r2SCAN+U gives CoMn2O4 (cobalt manganite) (No. 141) (remark: the magnetic order is undecided) a maximum local magnetic moment of 3.33 μ_B, a μ_0M_s of 0.00 T and a min(E_non-FM) − EFM of -57 meV per magnetic atom. In the lab, CoMn2O4 (spinel) shows a saturation moment per atom of 0.014 μB (4 K).